Calculations on Pb2SSe [No. 156] with PBEsol yield an E_f of -0.42 eV per atom.

With PBEsol, we obtain for VInC2 [No. 186] an E_f of 0.67 eV per atom.

With r2SCAN, we obtain for RhLaGe3 [No. 107] an E_f of -0.81 eV per atom.

With PET-OMat-S (machine-learned potential), we obtain for Ga3AlAs4 [No. 221] an E_f of -0.05 eV per atom.